* PbFCl-type CaHBr (001)/orthorhombic GeSe (100) heterojunction: r2SCAN+rVV10 with HSE06 band edges valence band step from GeSe to CaHBr -2.46 eV, conduction band step from GeSe to CaHBr 1.36 eV